With HSE06 with spin-orbit coupling, we obtain for VMg2N3 (space group Cmc21) a density-of-states mass of the n side's electrons of 1.53 mₑ and a computed excess of its least direct gap over that gap of 0.36 eV.
With HSE06 with spin-orbit coupling, we obtain for Cu5RbS3 (space group Pmma) a density-of-states mass of the n side's electrons of 0.95 mₑ and a computed excess of its least direct gap over that gap of 0.04 eV.
Calculations on LiCl (space group P63mc) with HSE06 with spin-orbit coupling yield a density-of-states mass of the n side's electrons of 0.52 mₑ and a computed excess of its least direct gap over that gap of 0.00 eV.
Calculations on Cu2InGaTe4 (space group I-4) with HSE06 with spin-orbit coupling yield a density-of-states mass of the n side's electrons of 0.23 mₑ and a computed excess of its least direct gap over that gap of 0.00 eV.